| Formula | System | Method | Remark | Result |
|---|---|---|---|---|
| densified amorphous SiO2 | reaction Si-O + HF → Si-F + H-O of one molecule with one Si-O bond, at one 1.64 Å bond picked for a low product, with the attacked Si bonded to 4 O, and the leaving O to 2 Si at an angle of 123° to the bond | r2SCAN+rVV10 | barely checked against measurements; the glass is a bond-switching model; probably about 0.2 eV too low, to judge by coupled cluster on molecules; a higher saddle may lie on the way | relative TS energy ΔETS (w.r.t. the gas-phase reactant and guest-free glass) 0.52 eV; ETS − E(lowest state of the molecule beside the bond) 0.50 eV |
| a-HfO2 (6.7 OH/nm²) | reaction [C4H9O3P]H* + Hf(MeCp)2Me(OMe) → [C4H9O3P]Hf(MeCp)2(OMe)* + CH4 (Hf(MeCp)2Me(OMe) = methoxo(methyl)bis(methylcyclopentadienyl)hafnium) at a full inhibitor layer of butylphosphonic acid (bound by BuPO3H2 + OH* → PC4H10O3* + H2O; 3.3 per nm²), less one molecule per cell,, 1.19 nm² cell | rev-vdW-DF2//r2SCAN+rVV10 | not checked against measurements; an unconfirmed saddle; one patch of a glass that a learned potential made | ΔETS (vs. separated reactants) 0.02 eV; activation barrier from the adsorbed state 1.06 eV |
| amorphous Si3N4 with 4.3 NH2 and 4.3 NH per nm² | reaction [C4H11O3Si]* + Ru(tmm)(CO)3 → [C4H11O3Si]Ru(tmm)(CO)2* + CO (Ru(tmm)(CO)3 = tricarbonyl(trimethylenemethane)ruthenium) at a full inhibitor layer of butyltrihydroxysilane (bound by Si(nBu)(OH)3 + NH2* → SiC4H11O3* + NH3; 3.4 per nm²), 1.16 nm² cell | optB88-vdW//r2SCAN+rVV10 | not checked against measurements; its edge-sharing tetrahedra may be unusually reactive; one patch of a glass that a learned potential made; the slab has a lower form | ΔETS (vs. separated reactants) 1.24 eV; activation barrier from the adsorbed state 1.97 eV; adsorbed-product state energy with respect to the isolated reactants 0.99 eV; reaction energy from the separated reactants to the separated products 1.15 eV |
| a-Al2O3 (7.2 OH/nm²) | reaction O-H* + MoO2Cl2 → O-MoO2Cl* + HCl at a full inhibitor layer of 1,2,4-triazole (bound by triazole + OH* → C2H2N3* + H2O; 2.7 per nm²), less one molecule per cell,, 1.11 nm² cell | rev-vdW-DF2//r2SCAN+rVV10 | not checked against measurements; one patch of a glass that a learned potential made; the slab has a lower form | ΔETS (vs. separated reactants) -0.60 eV; activation barrier from the adsorbed state 0.65 eV; reaction energy from the separated reactants to the separated products -0.62 eV |
| bare Cu(111) surface | reaction MoCl5 → MoCl4* + Cl* at a full inhibitor layer of acetic acid (bound by AcOH → C2H3O2* + ½ H2; 6.7 per nm²), 1.48 nm² cell | rev-vdW-DF2//r2SCAN+rVV10 | not checked against measurements; the inhibitors move aside, over an unknown barrier | ΔETS (vs. separated reactants) 0.46 eV; shift of the transition-state energy by the inhibitor, inhibited less uninhibited surface, each at its best site 2.85 eV; adsorbed-product state energy with respect to the isolated reactants -0.72 eV |
| bare Ru(0001) | reaction [C6H15O3Si]* + HfCl4 → Cl* + [C6H15O3Si]HfCl3* at a full inhibitor layer of trimethoxy(propyl)silane (bound by Si(nPr)(OMe)3 → SiC6H15O3* + ½ H2; 1.9 per nm²), 1.57 nm² cell | optB88-vdW//r2SCAN+rVV10 | not checked against measurements; from a constrained structure, not a true saddle | ΔETS (vs. separated reactants) -0.25 eV; activation barrier from the adsorbed state 0.79 eV |
| bare W(110) surface | reaction Ru(EtCp)2 → C14H17Ru* + H* (by C-H scission; Ru(EtCp)2 = bis(ethylcyclopentadienyl)ruthenium) at a full inhibitor layer of 3-hexyne (bound by hexyne → C6H9* + ½ H2; 3.4 per nm²), 1.48 nm² cell | optB88-vdW//r2SCAN+rVV10 | not checked against measurements; an unconfirmed saddle | ΔETS (vs. separated reactants) 1.28 eV; activation barrier from the adsorbed state 2.24 eV; shift of the transition-state energy by the inhibitor, inhibited less uninhibited surface, each at its best site 4.40 eV |